Simulation summary

- CdAl30SiSb32 (space group P-42m, tetragonal): r2SCAN+rVV10 orientationally averaged coefficient of linear thermal expansion αL at room temperature from fully quasiharmonic r²SCAN calculations 4.4 ppm/K, fraction of the positive contribution to thermal expansion canceled by modes with negative Grüneisen parameters at room temperature (dispersion-corrected r2SCAN) 32 %
- CaCuPt2O6 (space group Cmmm, orthorhombic): r2SCAN orientationally averaged coefficient of linear thermal expansion αL at room temperature from fully quasiharmonic r²SCAN calculations 5.3 ppm/K, proportion of the positive part of the thermal expansion coefficient α at room temperature cancelled by phonons with Grüneisen parameter γ < 0, from the r2SCAN functional 0.00 %, κ_lat/α_linear (r2SCAN, 300 K) 7.40 MW/m
- 2H-CuScO2 (space group P63/mmc): r2SCAN orientationally averaged coefficient of linear thermal expansion αL at room temperature from fully quasiharmonic r²SCAN calculations 3.9 ppm/K, proportion of the positive part of the thermal expansion coefficient α at room temperature cancelled by phonons with Grüneisen parameter γ < 0, from the r2SCAN functional 32 %, κ_lat/α_linear (r2SCAN, 300 K) 6.42 MW/m
- Ru9Pd7As48 (space group R-3): r2SCAN orientationally averaged coefficient of linear thermal expansion αL at room temperature from fully quasiharmonic r²SCAN calculations 7.9 ppm/K, proportion of the positive part of the thermal expansion coefficient α at room temperature cancelled by phonons with Grüneisen parameter γ < 0, from the r2SCAN functional 0.00 %
- MgSiAs2 (space group Pna2_1, orthorhombic): r2SCAN orientationally averaged coefficient of linear thermal expansion αL at room temperature from fully quasiharmonic r²SCAN calculations 5.4 ppm/K, proportion of the positive part of the thermal expansion coefficient α at room temperature cancelled by phonons with Grüneisen parameter γ < 0, from the r2SCAN functional 20 %, minimum principal CTE α_min at room temperature (r2SCAN) 3.4 ppm/K, maximum coefficient of linear thermal expansion in any direction at room temperature (r2SCAN) 9.1 ppm/K, lowest axial thermal expansivity at room temperature from DFT with the r2SCAN functional 3.4 ppm/K
- Li4RuGa2 (space group R-3m, rhombohedral): r2SCAN orientationally averaged coefficient of linear thermal expansion αL at room temperature from fully quasiharmonic r²SCAN calculations 42.1 ppm/K, proportion of the positive part of the thermal expansion coefficient α at room temperature cancelled by phonons with Grüneisen parameter γ < 0, from the r2SCAN functional 2 %, Young's modulus times the square of the r2SCAN mean linear thermal expansion coefficient at room temperature 64.3 J/(m³ K²)
- Li2Ni5TiO8 (space group Immm, orthorhombic): r2SCAN orientationally averaged coefficient of linear thermal expansion αL at room temperature from fully quasiharmonic r²SCAN calculations 12.0 ppm/K, proportion of the positive part of the thermal expansion coefficient α at room temperature cancelled by phonons with Grüneisen parameter γ < 0, from the r2SCAN functional 0.00 %
- ScAlTeO6 (space group P312, trigonal): r2SCAN orientationally averaged coefficient of linear thermal expansion αL at room temperature from fully quasiharmonic r²SCAN calculations 5.7 ppm/K, proportion of the positive part of the thermal expansion coefficient α at room temperature cancelled by phonons with Grüneisen parameter γ < 0, from the r2SCAN functional 3 %, κ_lat/α_linear (r2SCAN, 300 K) 2.60 MW/m
- LiNi3 (space group Imm2): r2SCAN orientationally averaged coefficient of linear thermal expansion αL at room temperature from fully quasiharmonic r²SCAN calculations 14.2 ppm/K, proportion of the positive part of the thermal expansion coefficient α at room temperature cancelled by phonons with Grüneisen parameter γ < 0, from the r2SCAN functional 0.00 %, Young's modulus times the square of the r2SCAN mean linear thermal expansion coefficient at room temperature 29.9 J/(m³ K²)
- AlTaO4 (space group I4_1md, tetragonal): r2SCAN orientationally averaged coefficient of linear thermal expansion αL at room temperature from fully quasiharmonic r²SCAN calculations 4.9 ppm/K, proportion of the positive part of the thermal expansion coefficient α at room temperature cancelled by phonons with Grüneisen parameter γ < 0, from the r2SCAN functional 2 %, κ_lat/α_linear (r2SCAN, 300 K) 2.25 MW/m
- hexagonal diamond Si (space group P63/mmc): r2SCAN orientationally averaged coefficient of linear thermal expansion αL at room temperature from fully quasiharmonic r²SCAN calculations 2.8 ppm/K, proportion of the positive part of the thermal expansion coefficient α at room temperature cancelled by phonons with Grüneisen parameter γ < 0, from the r2SCAN functional 31 % [measured: Si (phase not stated): linear thermal expansion coefficient = 2.6 10⁻⁶/K (silicon die, TMA)]
- BeSeO4 (space group I-4, tetragonal): r2SCAN+rVV10 orientationally averaged coefficient of linear thermal expansion αL at room temperature from fully quasiharmonic r²SCAN calculations 12.0 ppm/K, proportion of the positive part of the thermal expansion coefficient α at room temperature cancelled by phonons with Grüneisen parameter γ < 0, from the r2SCAN functional 0.00 %, minimum principal CTE α_min at room temperature (r2SCAN) -3.0 ppm/K, maximum coefficient of linear thermal expansion in any direction at room temperature (r2SCAN) 19.1 ppm/K